Calculated properties

Within r2SCAN, AgCuSc2S4 (I-42m, No. 121) is found to have a hole mass (harmonic mean over directions) of 1.304 m_e, a shear modulus (Hill average) of 13.05 GPa, a Young's modulus (Hill average) of 36.79 GPa, an elastic constant C11 of 85.13 GPa and an elastic constant C12 of 70.38 GPa.
FrCs2K3Br6 (C2/m, No. 12) was studied in r2SCAN+rVV10, where its calculated band gap equals 4.74 eV.